amorphous Ga-Zn oxide (Ga:Zn = 1:5), Zn atom (bonded to 5 O; 3.25 Å from the defect) at an O vacancy with one H 2.3 Å away (charge -1; as H on metal; the missing O was bonded to 1 Ga and 3 Zn; the metals nearest to the vacant site are Zn at 1.3 Å, Ga at 1.5 Å, Zn at 2.0 Å, Zn at 2.4 Å and Zn at 3.5 Å) by r2SCAN (remark: not checked against measurements; a learned potential made the glass; metals trap two of the electrons, and in HSE06 such forms are almost never as stable as charge +1; without the cell's charged background, about 0.2 eV higher per unit of positive charge; with the core hole its sign may differ) -> Zn 1s binding energy shift without final-state effects, relative to the Zn average in the defect-free film -0.39 eV, Zn 1s BE shift (initial state only, same atom, defective minus pristine) 0.06 eV
amorphous In-Ga-Zn-O (In:Ga:Zn = 1:3:6), O atom (bonded to 1 Ga and 3 Zn; 2.40 Å from the defect) at two interstitial H from a split H2 (charge 0; as one H on metal and a hydroxyl; the metals nearest to either H are Zn at 1.7 Å, Zn at 1.8 Å, Ga at 2.3 Å, Zn at 2.5 Å and In at 2.7 Å) by HSE06 on r²SCAN geometries (remark: such values missed their lab check; a learned potential made the glass) -> ¹⁷O C_Q -3.25 MHz
amorphous Ta$_2$O$_5$ with a surface OH density of 4.7 nm⁻², etch step *Ta + *OH + HF(g) → *Ta-F + H2O(g) (HF turning OH into H2O), at a site with one Ta that starts bonded to O at 1.90, O at 1.90, O at 1.90, O at 2.04, O at 2.09 and O at 2.10 Å, 1.27 nm² cell by rev-vdW-DF2//r²SCAN+rVV10 (remark: not checked against measurements; a better way to the gas may need less; one patch of a glass that a learned potential made; the surface is metastable, as it has a lower form) -> desorption energy E$_{des}$ of the volatile product 1.16 eV
rutile TiO2 with 4 interstitial H and 1 Ti vacancy in 16 formula units, lowest arrangement found, stress-free, space group P1, the ideal rutile cell's axes a ≤ b, single domain at 0 K and fixed strain by LDA (remark: the same calculation in r2SCAN+rVV10 missed its lab check; the rutile cell can't hold a distortion that may lower it; functionals disagree over twofold along one direction; the cell is polar, so this may be a frozen ferroelectric's response; undoped rutile TiO2 comes out much too soft) -> average static dielectric constant 154, total (electronic + ionic) dielectric constant along a 130, static dielectric constant along b 129, ε$_c$(0) 204
amorphous In-Ga mixed oxide with a molar In-to-Ga ratio of 3:1, O atom (bonded to 3 In; 3.64 Å from the defect) at interstitial H (charge +1; as a hydroxyl; nearest metals In at 2.5 Å, In at 2.7 Å, In at 2.9 Å, In at 3.2 Å and In at 3.3 Å) by LAK on r²SCAN geometries (remark: such values missed their lab check; a learned potential made the glass) -> ¹⁷O C_Q 4.57 MHz
reactant complex of the gas-phase oxidative addition Ir(C2H4)(acac) + CH3CH2I → Ir(C2H4)(C2H5)(acac)I, singlet; acac: acetylacetonate by PBE0-D3(BJ)//ωB97X-D3(BJ) (remark: not checked against measurements) -> ΔH_298 with respect to the isolated reactants -140.3 kJ mol⁻¹
amorphous Ga-Zn mixed oxide with a molar Ga-to-Zn ratio of 2:1, Ga atom (bonded to 4 O; 3.90 Å from the defect) at interstitial H (charge +1; as a hydroxyl; nearest metals Zn at 2.3 Å, Ga at 2.4 Å, Ga at 2.9 Å, Zn at 3.0 Å and Ga at 3.1 Å) by r2SCAN (remark: such values missed their lab check; a learned potential made the glass; includes a lasting rearrangement of the glass) -> ⁷¹Ga quadrupolar coupling constant C_Q 22.4 MHz, η$_Q$ 0.04
(11$\bar{2}$0) 4H-SiC with a nitrided SiO$_2$ dielectric, N atom (bonded to 3 Si at 1.75 to 1.77 Å; 5.9 Å from the defect's centre; 0.9 Å into the 4H-SiC from the interface) at interstitial H (charge -1; 3.5 Å into the amorphous SiO2 from the interface) in a stack by HSE06 ΔSCF (remark: atoms' shifts narrowly missed their lab check; one small model of the interface) -> N 1s core-level shift relative to the same atom in the defect-free structure -0.33 eV
fluorinated wurtzite ZnO(10$\bar{1}$0) slab, 11.9 F per nm², Cl atom (bonded to Mo, and to 2 Zn of the surface) of intact adsorbed MoO2Cl2, coverage 0.75 per nm² by PBEsol ΔSCF on r²SCAN+rVV10 geometries (remark: not checked against measurements; the surface is metastable, as it has a lower form; partly dissociated, with a bond stretched by over 18%; at best metastable, as a reacted form is lower; a bond of the surface opens) -> chemical shift ΔE$_b$ of the chlorine 2p3/2 binding energy relative to chlorine bonded to molybdenum in MoO$_2$Cl$_2$ vapour -1.52 eV
H_i in a-In-Ga-Zn-O (In:Ga:Zn = 4:1:1), mean over samples by DD-PBE0 + transition-state theory with r²SCAN prefactors (remark: a learned potential made the glass; the activation energy is too high, to judge by measurements) -> lg(D / cm² s⁻¹) at 100 °C, Fermi level at E$_C$, with trapping at charge -1 -18.9, lg(D / cm² s⁻¹) at 200 °C, Fermi level at E$_C$, with trapping at charge -1 -15.2, lg(D / cm² s⁻¹) at 300 °C, Fermi level at E$_C$, with trapping at charge -1 -12.8
2-atom In cluster on clean Si(100), p(2×2) asymmetric-dimer reconstruction, lowest form found, unreacted with the surface by r²SCAN+rVV10 (remark: this method missed its lab check) -> E$_b$ = [n E$_{adatom}$/slab − E$_{cluster}$/slab − (n − 1) E$_{slab}$]/n 0.42 eV, reaction energy for cluster(N) → cluster(N−1) + isolated adatom, all adsorbed 0.85 eV, E$_b$/n relative to isolated gas-phase atoms (positive = bound) 3.18 eV
amorphous Ga-Zn oxide (Ga:Zn = 1:1), Zn atom (bonded to 4 O; 3.50 Å from the defect) at interstitial H (charge +1; as a hydroxyl; nearest metals Zn at 2.4 Å, Zn at 2.4 Å, Zn at 2.4 Å, Zn at 2.7 Å and Ga at 2.7 Å) by r2SCAN (remark: not checked against measurements; a learned potential made the glass; without the cell's charged background, about 0.2 eV higher per unit of positive charge; with the core hole its sign may differ) -> Zn 1s binding energy shift without final-state effects, relative to the Zn average in the defect-free film -0.11 eV, Zn 1s BE shift (initial state only, same atom, defective minus pristine) -0.02 eV
SiHCl$_3$ adsorbed on monolayer WSe$_2$ (freestanding), coverage 0.66 per nm², intact by RPBE-D3//r²SCAN+rVV10 (remark: not checked against measurements) -> adsorption energy (negative if bound) -0.44 eV
•Ga≡N3 defect near the interface of SiO$_2$ on polar-face Al$_{0.25}$Ga$_{0.75}$N, 0.6 Å into the Al0.25Ga0.75N from interface 1, the metal face, (0001), of Al0.25Ga0.75N against SiO2, total charge 0, reaction: among the atoms of Ga• + HCl, a step that breaks Ga-Cl, Ga-H, Ga-O and Cl-H and forms Al-Cl and O-H by RPBE (remark: one path at one site in one model; a more direct path may be much lower; may include a change elsewhere in the stack; not checked against measurements) -> energy of the transition state with respect to the neutral dangling bond plus free HCl 0.76 eV
AlCl3/NiAl(110) (Al/Ni termination, Cp precoverage 3.7 nm⁻²), periodic surface cell of 1.64 square nanometres by r²SCAN+rVV10//rev-vdW-DF2 (remark: the same calculation in rev-vdW-DF2 missed its lab check on clean surfaces; an adsorbed state may be short-lived) -> adsorption energy E$_{ads}$ (negative = bound) -1.29 eV
oxidative reaction of the HO$_2$⁻ ion with the Ge–Ge linkage of Ge(OH)$_2$F–GeH$_3$ (a molecular model of germanium) in aqueous medium, 3 further explicit waters, etchant at 1 mol/L, multistep oxidation by PBE0-D3(BJ)/SMD//B3LYP-D4 (remark: this method missed its lab check) -> G(reactant complex) − G(separated reactants) at 25 °C -1.0 kJ mol⁻¹, Gibbs free energy change at 25 °C from the separated reactants to transition state 1 (Ge-O bond-forming step) 13.5 kJ mol⁻¹, G(adduct intermediate) − G(separated reactants) at 25 °C -17.1 kJ mol⁻¹, Gibbs free energy of TS2 (Ge–O bond formation, Ge–Ge and O–O bond cleavage) relative to the separated reactants at 25 °C 45.3 kJ mol⁻¹, free energy of the product complex with respect to the isolated reactants at 25 °C -378.5 kJ mol⁻¹
gas-phase conversion of MoO$_2$I$_2$ to MoO$_2$(SiCl$_3$)I via silylation by Si$_2$Cl$_6$ with release of SiCl$_3$I by transition-state theory with Eckart tunneling on ωB97M-V//ωB97X-D3(BJ) (remark: not checked against measurements; a lower saddle may exist) -> base-10 logarithm of the limiting high-pressure rate constant k$_∞$ in cm³ molecule⁻¹ s⁻¹ at 100 °C -49.7, base-10 logarithm of the limiting high-pressure rate constant k$_∞$ in cm³ molecule⁻¹ s⁻¹ at 200 °C -42.6, base-10 logarithm of the limiting high-pressure rate constant k$_∞$ in cm³ molecule⁻¹ s⁻¹ at 300 °C -38.0, base-10 logarithm of the limiting high-pressure rate constant k$_∞$ in cm³ molecule⁻¹ s⁻¹ at 400 °C -34.7
Si-O hydrolysis step in acidic wet etching of SiO$_2$ (modeled by the SiF$_3$-OSi(OH)$_3$ cluster) with aqueous H$_3$O⁺, 4 further explicit waters, etchant at 1 mol/L, associative path by LC-ωPBE-D3(BJ)/SMD//B3LYP-D4 (remark: this method missed its lab check; probably too high, as the hydronium must stay beside the bond) -> G(reactant complex) − G(separated reactants) at 25 °C 24.7 kJ mol⁻¹, Gibbs free energy change at 25 °C from the separated reactants to transition state 1 (Si-O bond-forming step) 39.2 kJ mol⁻¹, relative Gibbs energy of intermediate 1 (adduct, 25 °C, separated reactants = 0) 28.0 kJ mol⁻¹, ΔG(IM2) relative to isolated reactants (adduct, T = 25 °C) 36.1 kJ mol⁻¹, ΔG(separated reactants → H-transfer TS3) at 25 °C 49.0 kJ mol⁻¹, free energy of adduct intermediate IM3 with respect to the isolated reactants at 25 °C 48.6 kJ mol⁻¹
single Ir impurity in organosilicate low-k glass (SiCOH) with one methyl group for each three Si, charge 0, mean over cells by r2SCAN (remark: the glass is a bond-switching model) -> Bader charge on the iridium (Ir) atom before migration -0.27 e, total spin moment at the initial state (IS) of the hop 1 μB, closest-atom distance from Ir at the starting site for migration 1.70 Å, strain energy of the amorphous host at the initial state of the hop 6.99 eV
gas-phase dissociation LaCl2(OSiMe3) → LaCl2 + OSiMe3 by CCSD(T)//ωB97X-D3(BJ) (remark: not checked against measurements) -> D_0 5.88 eV
one Se atom on free-standing graphene with a six-atom hole (one ring) whose 6 rim atoms each carry one H by HSE06-D3(BJ) on r²SCAN+rVV10 geometries (remark: r2SCAN+rVV10 missed the one such barrier measured; the atom probably desorbs more easily than it passes; partly strain, at r2SCAN+rVV10's lattice constant) -> activation barrier for migration from the landing site through the 2D layer 1.39 eV
single palladium adatom supported on monolayer PtS$_2$ in the 1T phase by rev-vdW-DF2 (remark: the same calculation in r2SCAN+rVV10 missed its lab check on metal adatoms) -> energy of adsorption from the free atom (negative for stable adsorption) -2.448 eV
MoSi2 in I4/mmm, Y on Mo's site by RPBE on r²SCAN geometries (remark: not checked against measurements; may not be converged with the cell's size) -> heat of solution of yttrium (references: bulk Y and bulk Mo) 3.37 eV
aqueous oxidation of the Si-H bond of Si-H at a corner of a ten-atom cage cut from silicon and capped with H, as on a (111) face (a cluster model of silicon) by H2SO5, 3 further explicit waters, etchant at 1 mol/L, its parts already together, one-step oxidation by r²SCAN-D4/SMD//B3LYP-D4 (remark: this method missed its lab check) -> G(reactant complex) − G(separated reactants) at 25 °C 28.6 kJ mol⁻¹, G$_{TS}$ − G$_{reactants}$ (separated reactants) for forming Si-O and H-O, breaking Si-H and O-O and transferring H, at 25 °C 67.7 kJ mol⁻¹, free energy of the product complex with respect to the isolated reactants at 25 °C -385.8 kJ mol⁻¹